Computed values

ordered Hf<sub>0.5</sub>Zr<sub>0.5</sub>O<sub>2</sub> (space group Pc), F–La complex (F<sub>O</sub>–La<sub>Hf</sub>), polar orthorhombic phase, Hf and Zr in alternate (001) planes, charge -2, on the O site with 2 Zr at 2.04 to 2.16 Å and 1 Hf at 2.13 Å, atom: F with 2 Zr at 2.17 Å, 1 La at 2.47 Å and 5 O at 2.57 to 2.77 Å, part of the defect by HSE06 ΔSCF on r²SCAN geometries (remark: such values missed their lab check, which had only other elements) => F 1s core-level binding energy shift relative to substitutional F on the O site in charge state +1 -0.73 eV
quartz (silicon dioxide) (space group P3<sub>2</sub>21), Zr–Na complex (Zr<sub>Si</sub>–Na<sub>i</sub>), in its lowest form at each charge by r2SCAN (remark: not checked against measurements) => lowest of the three principal elastic dipole components, charge +1, Fermi level pinned to the VBM (positive = lattice dilation) 3.0 eV, middle principal elastic dipole moment at charge +1, Fermi level at VBM (sign convention: positive expands the crystal) 6.5 eV, highest elastic dipole principal value for the defect with charge +1, Fermi level at the top of the valence band (expansion positive) 15.8 eV
perovskite PbTiO3, (110) film at -2% biaxial strain, space group Pm, pseudocubic axes a ≤ b by r²SCAN+rVV10 (remark: this method missed its lab check; the cell is polar, so this may be a frozen ferroelectric's response; r2SCAN+rVV10 missed a lab check of how strain shifts anatase's soft mode) => soft-mode frequency (E ∥ a) 80 cm^-1, frequency of the soft mode polarized along b 80 cm^-1, wavenumber of the soft transverse optical phonon polarised along c 74 cm^-1, relative weight of the soft mode in the phonon part of the permittivity (E ∥ a) 0.76, relative weight of the soft mode in the phonon part of the permittivity (E ∥ b) 0.26, fractional soft-mode contribution to ε<sub>ion</sub> along c 0.81
amorphous In-Ga-Zn-O (In:Ga:Zn = 2:1:3), O atom (bonded to 2 In and 2 Zn; 3.08 Å from the defect) at an O vacancy holding one H (charge -1; as H on metal; the missing O was bonded to 2 In and 2 Zn; nearest metals Zn at 1.5 Å, In at 1.7 Å, Zn at 2.1 Å, In at 2.5 Å and In at 3.5 Å) by HSE06 on r²SCAN geometries (remark: such values missed their lab check; a learned potential made the glass; it may ionize in a larger cell; metals trap two of the electrons, and in HSE06 such forms are almost never as stable as charge +1; the sign means little, as η is near 1) => ¹⁷O QCC (C_Q) 2.53 MHz
amorphous HfO<sub>2</sub>/amorphous SiO<sub>2</sub> heterostructure, Si atom (bonded to 4 O at 1.61 to 1.66 Å; 3.8 Å from the defect's centre; 0.8 Å into the amorphous SiO2 from the interface) at interstitial O (charge 0; 1.8 Å into the amorphous HfO2 from the interface) in a stack by HSE06 (remark: one small model of the interface; includes a wider rearrangement of the stack; atoms move off their sites) => IAO atomic charge of silicon in the electronic ground state 1.81 e
amorphous InGaZnO4 of low density (5.24 g/cm³), O atom (neighbours Ga at 1.86 Å (which has 4 O), Ga at 1.86 Å (4 O), Ga at 1.88 Å (4 O)), defect-free, quenched sample 7, 1 eV broadening, energy scale calibrated to ZnO's measured peak by r²SCAN with a full core hole (remark: not checked against measurements; a learned potential made the glass) => cross section at the 1st of 2 maxima in the O K-edge NEXAFS spectrum 1.33 Mb, maximum cross-section σ<sub>max</sub> of O K-edge absorption peak 2 of 2 1.08 Mb
(Sc, Ta) co-doped BaZrO<sub>3</sub> perovskite (1 Sc and 1 Ta on Zr sites per 8 f.u.), lowest arrangement found, stress-free, space group P4/mmm, pseudocubic axes a ≤ b ≤ c by PBEsol on r²SCAN+rVV10 geometries (remark: not checked against measurements; its symmetry isn't settled) => average Born effective charge of Ta along the a axis 7.20 e, average Born effective charge of Ta along the b axis 7.20 e, mean Born effective charge Z*<sub>cc</sub> of Ta 6.85 e, average Born effective charge of Sc along the a axis 4.78 e, average Born effective charge of Sc along the b axis 4.78 e, mean Born effective charge Z*<sub>cc</sub> of Sc 4.49 e
Sn–O bond cleavage in Sn(OH)<sub>3</sub>-OSn(OH)<sub>3</sub> (a cluster model of SnO<sub>2</sub>) by F⁻ in aqueous solution, 6 further explicit waters, etchant at 1 mol/L, a path on which the metal first binds the new group by ωB97M-V/SMD//B3LYP-D4 (remark: this method missed its lab check; no saddle was found, so a constrained structure stands in for it; includes the metal's uptake of water; the metal may hold too few waters; forms with a further bridge, which can be much lower, were left out) => relative electronic energy of TS2 (Sn-O scission, separated reactants as zero) -173.3 kJ mol⁻¹
Mo(110) surface with a 1/2 ML (2×1) oxygen overlayer in threefold sites, N atom (in C2H6N; bonded to 2 C, and to 2 Mo of the surface) of reacted ZrCp(NMe2)3 (split into C9H17N2Zr (on Mo and O) and C2H6N (on Mo)), coverage 0.89 per nm² by RPBE ΔSCF on r²SCAN+rVV10 geometries (remark: not checked against measurements; other products may be lower) => core-level N 1s binding-energy shift (relative to N bonded to 2 C and Zr in gaseous ZrCp(NMe2)3, a mean over 3 such atoms, after adding the adsorbate-free surface's work function) 0.49 eV
amorphous In-Zn mixed oxide with a molar In-to-Zn ratio of 5:1, O atom (neighbours In at 2.14 Å (which has 6 O), In at 2.16 Å (6 O), In at 2.17 Å (5 O), In at 2.21 Å (5 O); 3.04 Å from the defect) at an O vacancy (charge 0; the missing O was bonded to 3 In; nearest metals In at 2.3 Å, In at 2.3 Å, In at 2.4 Å, In at 2.8 Å and In at 3.2 Å), 1 eV broadening, energy scale calibrated to ZnO's measured peak by LAK with a full core hole on r²SCAN geometries (remark: not checked against measurements; a learned potential made the glass) => cross section at the 1st of 3 maxima in the O K-edge NEXAFS spectrum 1.10 Mb, maximum cross-section σ<sub>max</sub> of O K-edge absorption peak 2 of 3 0.64 Mb, O K-edge XAS peak height (absolute cross section, 3rd of 3 peaks) 0.57 Mb
amorphous In-Ga-Zn-O (In:Ga:Zn = 3:2:1), O atom (bonded to 2 Ga and 1 Zn at 1.81 to 2.03 Å), defect-free, quenched sample 8 by r²SCAN with semicore states (remark: such values missed their lab check; a learned potential made the glass) => ¹⁷O QCC (C_Q) 5.25 MHz
Ni2Al3 (space group P-3m1), V migration by the vacancy mechanism, on Al's site, paired with a vacancy of Al by RPBE on r²SCAN geometries (remark: not checked against measurements) => E<sub>b</sub>(solute–vacancy), with E<sub>b</sub> > 0 for attraction 0.07 eV
stibnite Sb2S3 (space group Pnma), Ba on Sb's site, on the 4c site with 6 S neighbours at a mean 2.84 Å, in the growth that favours it most, with chemical potentials relative to the elements of -5.5 eV for Ba and -0.8 eV for Sb by r²SCAN+rVV10 with HSE06 band edges (remark: not checked against measurements) => charge-state +1 formation energy (E<sub>F</sub> at the VB maximum) 0.60 eV, charge-state -1 formation energy (E<sub>F</sub> at the VB maximum) 1.46 eV, formation energy with the Fermi level at midgap 0.55 eV
polar orthorhombic (Pca21) HfO<sub>2</sub> with Nd on 6.25% of the cation sites and compensating vacancies on 1.56% of the O sites, (111) film at 0% biaxial strain, one quasi-random Hf30Nd2O63 cell, uniform polarization reversal with oxygen crossing the cation planes, through Pbcm by r2SCAN (remark: the same calculation in r2SCAN+rVV10 missed its lab check; real films switch at far lower fields) => theoretical intrinsic coercivity from the steepest slope of the polarization-reversal path, forward 19.0 MV/cm, backward intrinsic coercive field (maximum-slope estimate from the switching path) 18.5 MV/cm
the reaction SiH4* → SiH3* + H* on Si-terminated NbSi2(10-12) precovered with 16.3 F per nm², 1.53 nm² cell by optB88-vdW//rev-vdW-DF2 (remark: the same calculation in rev-vdW-DF2 missed its lab check on clean surfaces' barriers; the layer has a lower arrangement that the search missed; the surface itself rearranges; the layer rearranges into a higher form than its reference, and a lower one may exist; may include a further rebuilding of the surface; it binds differently on the clean surface) => difference in gas-referenced transition-state energy between the covered and clean surfaces (covered − clean) 2.00 eV
scandium trialuminide (space group Pm-3m), O–vacancy complex (O<sub>i</sub>–Va<sub>Sc</sub>) by r²SCAN + defect scattering theory (remark: not checked against measurements) => dilute-limit defect resistivity per at.% 26.0 μΩ cm per at.%
zinc-blende GaAs (space group F-43m), Ga on As's site next to interstitial H, in its lowest form at each charge by HSE06 => (0/-1) charge transition level above the VBM at -1.5% hydrostatic volume change 0.450 eV, (0/-1) charge transition level above the VBM at +1.5% hydrostatic volume change 0.455 eV, E<sub>v</sub>-referenced 0/-1 charge-state transition energy at -2% biaxial strain in the (001) plane, most favourable orientation 0.399 eV, E<sub>v</sub>-referenced 0/-1 charge-state transition energy at +2% biaxial strain in the (001) plane, most favourable orientation 0.331 eV, Fermi level above E<sub>V</sub> at which the stable charge state changes between 0 and -1, for the lowest-energy defect orientation at -1% strain under uniaxial stress along [110] 0.420 eV, Fermi level above E<sub>V</sub> at which the stable charge state changes between 0 and -1, for the lowest-energy defect orientation at +1% strain under uniaxial stress along [110] 0.439 eV
ordered Mg<sub>0.75</sub>Cd<sub>0.25</sub>Te (space group P-43m), La substitutional on Mg (La<sub>Mg</sub>), an ordered alloy, with the pure elements as reservoirs by rev-vdW-DF2 with HSE06 band edges (remark: not checked against measurements) => formation energy with the Fermi level at midgap -0.34 eV, q minimizing the formation energy E<sub>f</sub>(q) at E<sub>F</sub> = E<sub>g</sub>/2 above the VBM 1 e
HfO2/SiO2 on Si0.75Ge0.25(001) strained to Si, added Al atom (bonded to 1 O at 1.70 Å, 1 Si at 2.37 Å and 1 Ge at 2.39 Å; 0.7 Å into the Si0.75Ge0.25 from the Si0.75Ge0.25/SiO2 interface at the channel's upper face) at a Si dangling bond (backed by one Ge, one O and one Si) with Al in place of the Si (charge 0; 0.7 Å into the Si0.75Ge0.25 from the Si0.75Ge0.25/SiO2 interface at the channel's upper face) in a stack by PBEsol ΔSCF on HSE06 geometries (remark: atoms' shifts narrowly missed their lab check; one small model of the interface; the alloy is an ordered stand-in) => aluminum 2p core-electron binding energy (ref. Si<sub>0.75</sub>Ge<sub>0.25</sub> VBM, single-line experimental calibration) 73.85 eV
amorphous Ga-Zn oxide (Ga:Zn = 1:1), Zn atom (neighbours O at 1.92, 2.00 and 2.06 Å; H at 1.59 Å; nearest metal Ga at 2.83 Å; 1.59 Å from the defect) at an O vacancy holding two H (charge 0; as two H on metals; the missing O was bonded to 2 Ga and 1 Zn; nearest metals Ga at 1.8 Å, Ga at 1.9 Å, Zn at 2.4 Å, Zn at 2.6 Å and Ga at 3.4 Å) by r2SCAN (remark: not checked against measurements; a learned potential made the glass; includes a lasting rearrangement of the glass; with the core hole its sign may differ) => Zn 1s binding energy shift in the initial-state approximation, relative to the Zn mean in the pristine film 0.86 eV, Zn 1s binding energy shift without final-state effects, relative to the same atom in the absence of the defect 0.60 eV
hydroxylated ZnO (wurtzite) (0001), 5.6 bridging OH/nm^2, reaction O-ZnEt* + H2O2 → O-Zn(OEt)* + H2O (oxidant's insertion; following O-H* + ZnEt2 → O-ZnEt* + C2H6; the grafted Zn is bonded to one O and one OH of the surface), 1.08 nm² cell by r²SCAN+rVV10 (remark: other bonds change too; the polar slab has an unscreened field; the saddle covers only a later part of the step) => zero-point vibrational correction to E<sub>a</sub>, from the start of the path -0.11 eV, difference in zero-point energy between the transition state and the separated reactants 0.05 eV
wurtzite gallium(III) nitride, Be–vacancy complex (Be<sub>Ga</sub>–Va<sub>Ga</sub>), net spin 1 μB at charge +1 and 0 μB at charge 0, in a metastable form at charge 0 by r²SCAN + one-dimensional multiphonon theory with HSE06 coupling (remark: the same atoms are lower as another defect; a lower electronic state was found; from an extrapolated curve; such values missed their lab check badly, and real capture can be far faster) => σ<sub>p</sub> (direct multiphonon, 300 K, q = 0) 9.7e-17 cm²
initially bare Si(111)-(2×2) adatom–rest-atom surface after adsorption of 7.8 HF per nm², 1.53 nm² cell by r²SCAN+rVV10 (remark: a rebuilt layer, which a real surface needn't reach) => avg. Bader partial charge, added H on 1 Si -0.65 e, mean bonded H-Si interatomic distance, added H attached to 1 Si 1.488 Å
bare (10-10) surface of AlN, band of the torsion of CH3 bonded to N (mixed with the motion of the slab's own bonds; 5 modes per cell) at the reacting site after the step Hf(NMe2)4 → Hf(NMe2)3* + NMe2*, 0.9 nm² cell by PBEsol (remark: not checked against measurements; the product may have lower forms; less sure, as it couples to atoms that were held; rough, from few k-points) => infrared intensity per cell, sum of the two in-plane polarizations 130 km/mol